* tetragonal Co2PtNi2 (#139): PET-OMat-S (machine-learned potential) V/N 12 Å³/atom
* tetragonal Li4Be2SnGe (#115): MACE-MPA-0 (machine-learned potential) V/N 13 Å³/atom